First-principles data

Crystal	Space group	Method	Electron effective mass [electron masses]
C6H4ClAs3	P-1	DFT-LDA	0.76